Simulation summary

formula & space group & system & method & result \\
\hline
ScIn$_{3}$S$_{6}$ & R3, No. 146 & - & AMSET without the carriers' screening of phonons (r2SCAN's bands fitted to HSE06's, with spin-orbit coupling) & hole mobility at 900 K (AMSET) 2 cm²/Vs; AMSET power factor S²σ at optimal hole doping at 900 K 8.2 μW/(cm K²); S (AMSET, p = 10¹⁹ cm⁻³, T = 900 K) 579 μV/K; peak p-type ZT at 900 K with an assumed lattice thermal conductivity 0.59; AMSET hole mobility along the second-best axis at 900 K 2 cm²/Vs; intrinsic hole–polar-phonon scattering rate at 900 K 479.1 per ps \\
Tl$_{2}$CdSnTe$_{4}$ & I$\bar{4}$2m, No. 121 & temperature: 900, bands: hse06, carriers: holes, doping: 19 & AMSET without the carriers' screening of phonons (r2SCAN's bands fitted to HSE06's, with spin-orbit coupling) & hole mobility at 900 K (AMSET) 11 cm²/Vs; AMSET hole mobility along the second-best axis at 900 K 14 cm²/Vs; Fröhlich scattering fraction for holes in the impurity-free crystal at 900 K 94 %; intrinsic hole–polar-phonon scattering rate at 900 K 301.6 per ps; AMSET-calculated mobility at 900 K for a hole concentration of 10¹⁹ cm⁻³ 11 cm²/Vs; electrical conductivity σ computed with AMSET for 10¹⁹ cm⁻³ hole doping at 900 K 17 S/cm \\
Na$_{2}$MgSiO$_{4}$ & Pc, No. 7 & - & AMSET without the carriers' screening of phonons (r2SCAN's bands fitted to HSE06's, with spin-orbit coupling) & hole mobility at 900 K (AMSET) 0.0 cm²/Vs; AMSET power factor S²σ at optimal hole doping at 900 K 0.4 μW/(cm K²); S (AMSET, p = 10¹⁹ cm⁻³, T = 900 K) 658 μV/K; peak p-type ZT at 900 K with an assumed lattice thermal conductivity 0.04; AMSET hole mobility along the second-best axis at 900 K 0.0 cm²/Vs; intrinsic hole–polar-phonon scattering rate at 900 K 1801.7 per ps \\
CuZn$_{2}$GaTe$_{4}$ & I$\bar{4}$2m, No. 121 & - & AMSET without the carriers' screening of phonons (r2SCAN's bands fitted to HSE06's, with spin-orbit coupling) & hole mobility at 900 K (AMSET) 36 cm²/Vs; AMSET power factor S²σ at optimal hole doping at 900 K 25.3 μW/(cm K²); S (AMSET, p = 10¹⁹ cm⁻³, T = 900 K) 416 μV/K; peak p-type ZT at 900 K with an assumed lattice thermal conductivity 1.17; AMSET hole mobility along the second-best axis at 900 K 35 cm²/Vs; intrinsic hole–polar-phonon scattering rate at 900 K 84.3 per ps \\
Bi3InS6 & R3m & - & AMSET without the carriers' screening of phonons (r2SCAN's bands fitted to HSE06's, with spin-orbit coupling) & hole mobility at 900 K (AMSET) 3 cm²/Vs; AMSET power factor S²σ at optimal hole doping at 900 K 4.5 μW/(cm K²); S (AMSET, p = 10¹⁹ cm⁻³, T = 900 K) 420 μV/K; peak p-type ZT at 900 K with an assumed lattice thermal conductivity 0.26; AMSET hole mobility along the second-best axis at 900 K 3 cm²/Vs; intrinsic hole–polar-phonon scattering rate at 900 K 394.8 per ps \\
Sc$_{4}$C$_{3}$ & I$\bar{4}$3d, No. 220 & temperature: 900, carriers: holes, doping: 19 & AMSET, without screening, in r2SCAN with spin-orbit coupling & hole mobility at 900 K (AMSET) 78 cm²/Vs; S (AMSET, p = 10¹⁹ cm⁻³, T = 900 K) 339 μV/K; AMSET power factor S²σ at optimal hole doping at 900 K 29.1 μW/(cm K²) \\
CsGaSe$_{3}$ & P2$_{1}$/c, No. 14 & - & AMSET without the carriers' screening of phonons (r2SCAN's bands fitted to HSE06's, with spin-orbit coupling) & hole mobility at 900 K (AMSET) 0.0 cm²/Vs; AMSET power factor S²σ at optimal hole doping at 900 K 0.8 μW/(cm K²); S (AMSET, p = 10¹⁹ cm⁻³, T = 900 K) 515 μV/K; peak p-type ZT at 900 K with an assumed lattice thermal conductivity 0.07; AMSET hole mobility along the second-best axis at 900 K 0.0 cm²/Vs; intrinsic hole–polar-phonon scattering rate at 900 K 1340.9 per ps \\
Mg(OH)F & Pnma & - & AMSET without the carriers' screening of phonons (r2SCAN's bands fitted to HSE06's, with spin-orbit coupling) & hole mobility at 900 K (AMSET) 1 cm²/Vs; AMSET power factor S²σ at optimal hole doping at 900 K 1.8 μW/(cm K²); S (AMSET, p = 10¹⁹ cm⁻³, T = 900 K) 549 μV/K; peak p-type ZT at 900 K with an assumed lattice thermal conductivity 0.15; AMSET hole mobility along the second-best axis at 900 K 0.0 cm²/Vs; intrinsic hole–polar-phonon scattering rate at 900 K 1387.2 per ps \\
GeSe$_{2}$ (germanium diselenide) & Fdd2, No. 43 & - & AMSET without the carriers' screening of phonons (r2SCAN's bands fitted to HSE06's, with spin-orbit coupling) & hole mobility at 900 K (AMSET) 0.0 cm²/Vs; AMSET power factor S²σ at optimal hole doping at 900 K 2.2 μW/(cm K²); S (AMSET, p = 10¹⁹ cm⁻³, T = 900 K) 623 μV/K; peak p-type ZT at 900 K with an assumed lattice thermal conductivity 0.18; AMSET hole mobility along the second-best axis at 900 K 0.0 cm²/Vs; intrinsic hole–polar-phonon scattering rate at 900 K 431.1 per ps \\
Ga$_{3}$AlN$_{4}$ & Pm, No. 6 & - & AMSET without the carriers' screening of phonons (r2SCAN's bands fitted to HSE06's, with spin-orbit coupling) & hole mobility at 900 K (AMSET) 4 cm²/Vs; AMSET power factor S²σ at optimal hole doping at 900 K 14.1 μW/(cm K²); S (AMSET, p = 10¹⁹ cm⁻³, T = 900 K) 538 μV/K; peak p-type ZT at 900 K with an assumed lattice thermal conductivity 0.76; AMSET hole mobility along the second-best axis at 900 K 4 cm²/Vs; intrinsic hole–polar-phonon scattering rate at 900 K 246.5 per ps \\
TiSnO$_{4}$ & Cmmm, No. 65 & - & AMSET without the carriers' screening of phonons (r2SCAN's bands fitted to HSE06's, with spin-orbit coupling) & hole mobility at 900 K (AMSET) 1 cm²/Vs; AMSET power factor S²σ at optimal hole doping at 900 K 2.1 μW/(cm K²); S (AMSET, p = 10¹⁹ cm⁻³, T = 900 K) 473 μV/K; peak p-type ZT at 900 K with an assumed lattice thermal conductivity 0.16; AMSET hole mobility along the second-best axis at 900 K 1 cm²/Vs; intrinsic hole–polar-phonon scattering rate at 900 K 852.6 per ps \\
Al$_{2}$TeSe$_{2}$ & I4$_{1}$md, No. 109 & - & AMSET without the carriers' screening of phonons (r2SCAN's bands fitted to HSE06's, with spin-orbit coupling) & hole mobility at 900 K (AMSET) 1 cm²/Vs; AMSET power factor S²σ at optimal hole doping at 900 K 2.6 μW/(cm K²); S (AMSET, p = 10¹⁹ cm⁻³, T = 900 K) 564 μV/K; peak p-type ZT at 900 K with an assumed lattice thermal conductivity 0.22; AMSET hole mobility along the second-best axis at 900 K 1 cm²/Vs; intrinsic hole–polar-phonon scattering rate at 900 K 419.4 per ps \\
TaI$_{4}$ (tantalum tetraiodide) & C2/m, No. 12 & - & AMSET without the carriers' screening of phonons (r2SCAN's bands fitted to HSE06's, with spin-orbit coupling) & hole mobility at 900 K (AMSET) 7 cm²/Vs; AMSET power factor S²σ at optimal hole doping at 900 K 6.6 μW/(cm K²); S (AMSET, p = 10¹⁹ cm⁻³, T = 900 K) 434 μV/K; peak p-type ZT at 900 K with an assumed lattice thermal conductivity 0.50; AMSET hole mobility along the second-best axis at 900 K 3 cm²/Vs; intrinsic hole–polar-phonon scattering rate at 900 K 214.7 per ps \\
Zn$_{2}$TeSe & I$\bar{4}$2d, No. 122 & - & AMSET without the carriers' screening of phonons (r2SCAN's bands fitted to HSE06's, with spin-orbit coupling) & hole mobility at 900 K (AMSET) 12 cm²/Vs; AMSET power factor S²σ at optimal hole doping at 900 K 15.2 μW/(cm K²); S (AMSET, p = 10¹⁹ cm⁻³, T = 900 K) 453 μV/K; peak p-type ZT at 900 K with an assumed lattice thermal conductivity 0.81; AMSET hole mobility along the second-best axis at 900 K 12 cm²/Vs; intrinsic hole–polar-phonon scattering rate at 900 K 182.4 per ps \\
BeAl2SiN4 & I-42m & - & AMSET without the carriers' screening of phonons (r2SCAN's bands fitted to HSE06's, with spin-orbit coupling) & hole mobility at 900 K (AMSET) 3 cm²/Vs; AMSET power factor S²σ at optimal hole doping at 900 K 18.7 μW/(cm K²); S (AMSET, p = 10¹⁹ cm⁻³, T = 900 K) 620 μV/K; peak p-type ZT at 900 K with an assumed lattice thermal conductivity 1.19; AMSET hole mobility along the second-best axis at 900 K 3 cm²/Vs; intrinsic hole–polar-phonon scattering rate at 900 K 294.2 per ps \\
Mg$_{3}$ZnO$_{4}$ & Pmn2$_{1}$, No. 31 & - & AMSET without the carriers' screening of phonons (r2SCAN's bands fitted to HSE06's, with spin-orbit coupling) & hole mobility at 900 K (AMSET) 0.0 cm²/Vs; AMSET power factor S²σ at optimal hole doping at 900 K 1.2 μW/(cm K²); S (AMSET, p = 10¹⁹ cm⁻³, T = 900 K) 620 μV/K; peak p-type ZT at 900 K with an assumed lattice thermal conductivity 0.11; AMSET hole mobility along the second-best axis at 900 K 0.0 cm²/Vs; intrinsic hole–polar-phonon scattering rate at 900 K 939.9 per ps \\
macedonite (lead titanate) & - & - & AMSET without the carriers' screening of phonons (r2SCAN's bands fitted to HSE06's, with spin-orbit coupling) & hole mobility at 900 K (AMSET) 6 cm²/Vs; AMSET power factor S²σ at optimal hole doping at 900 K 6.1 μW/(cm K²); S (AMSET, p = 10¹⁹ cm⁻³, T = 900 K) 412 μV/K; peak p-type ZT at 900 K with an assumed lattice thermal conductivity 0.39; AMSET hole mobility along the second-best axis at 900 K 8 cm²/Vs; intrinsic hole–polar-phonon scattering rate at 900 K 428.9 per ps \\
RbCaAs & P4/nmm & - & AMSET without the carriers' screening of phonons (r2SCAN's bands fitted to HSE06's, with spin-orbit coupling) & hole mobility at 900 K (AMSET) 0.0 cm²/Vs; AMSET power factor S²σ at optimal hole doping at 900 K 1.6 μW/(cm K²); S (AMSET, p = 10¹⁹ cm⁻³, T = 900 K) 672 μV/K; peak p-type ZT at 900 K with an assumed lattice thermal conductivity 0.14; AMSET hole mobility along the second-best axis at 900 K 0.0 cm²/Vs; intrinsic hole–polar-phonon scattering rate at 900 K 1570.5 per ps \\
TiNb$_{3}$O$_{6}$ & R$\bar{3}$, No. 148 & - & AMSET without the carriers' screening of phonons (r2SCAN's bands fitted to HSE06's, with spin-orbit coupling) & hole mobility at 900 K (AMSET) 1 cm²/Vs; AMSET power factor S²σ at optimal hole doping at 900 K 3.4 μW/(cm K²); S (AMSET, p = 10¹⁹ cm⁻³, T = 900 K) 536 μV/K; peak p-type ZT at 900 K with an assumed lattice thermal conductivity 0.29; AMSET hole mobility along the second-best axis at 900 K 2 cm²/Vs; intrinsic hole–polar-phonon scattering rate at 900 K 353.4 per ps \\
NaCl-type barium telluride & - & - & AMSET without the carriers' screening of phonons (r2SCAN's bands fitted to HSE06's, with spin-orbit coupling) & hole mobility at 900 K (AMSET) 5 cm²/Vs; AMSET power factor S²σ at optimal hole doping at 900 K 7.0 μW/(cm K²); S (AMSET, p = 10¹⁹ cm⁻³, T = 900 K) 444 μV/K; peak p-type ZT at 900 K with an assumed lattice thermal conductivity 0.43; AMSET hole mobility along the second-best axis at 900 K 5 cm²/Vs; intrinsic hole–polar-phonon scattering rate at 900 K 497.2 per ps \\
WTe$_{2}$ (tungsten ditelluride) & R3m, No. 160 & - & AMSET without the carriers' screening of phonons (r2SCAN's bands fitted to HSE06's, with spin-orbit coupling) & hole mobility at 900 K (AMSET) 61 cm²/Vs; AMSET power factor S²σ at optimal hole doping at 900 K 53.8 μW/(cm K²); S (AMSET, p = 10¹⁹ cm⁻³, T = 900 K) 476 μV/K; peak p-type ZT at 900 K with an assumed lattice thermal conductivity 2.36; AMSET hole mobility along the second-best axis at 900 K 87 cm²/Vs; intrinsic hole–polar-phonon scattering rate at 900 K 19.6 per ps \\
Cu$_{2}$Ta$_{4}$O$_{11}$ & C2/c, No. 15 & - & AMSET without the carriers' screening of phonons (r2SCAN's bands fitted to HSE06's, with spin-orbit coupling) & hole mobility at 900 K (AMSET) 1 cm²/Vs; AMSET power factor S²σ at optimal hole doping at 900 K 1.2 μW/(cm K²); S (AMSET, p = 10¹⁹ cm⁻³, T = 900 K) 459 μV/K; peak p-type ZT at 900 K with an assumed lattice thermal conductivity 0.10; AMSET hole mobility along the second-best axis at 900 K 1 cm²/Vs; intrinsic hole–polar-phonon scattering rate at 900 K 926.9 per ps \\
MgZn$_{3}$Se$_{4}$ & I$\bar{4}$2m, No. 121 & - & AMSET without the carriers' screening of phonons (r2SCAN's bands fitted to HSE06's, with spin-orbit coupling) & hole mobility at 900 K (AMSET) 7 cm²/Vs; AMSET power factor S²σ at optimal hole doping at 900 K 13.6 μW/(cm K²); S (AMSET, p = 10¹⁹ cm⁻³, T = 900 K) 486 μV/K; peak p-type ZT at 900 K with an assumed lattice thermal conductivity 0.70; AMSET hole mobility along the second-best axis at 900 K 7 cm²/Vs; intrinsic hole–polar-phonon scattering rate at 900 K 262.5 per ps \\
Sr2SbBr & R-3m & - & AMSET without the carriers' screening of phonons (r2SCAN's bands fitted to HSE06's, with spin-orbit coupling) & hole mobility at 900 K (AMSET) 1 cm²/Vs; AMSET power factor S²σ at optimal hole doping at 900 K 2.4 μW/(cm K²); S (AMSET, p = 10¹⁹ cm⁻³, T = 900 K) 444 μV/K; peak p-type ZT at 900 K with an assumed lattice thermal conductivity 0.17; AMSET hole mobility along the second-best axis at 900 K 2 cm²/Vs; intrinsic hole–polar-phonon scattering rate at 900 K 769.3 per ps \\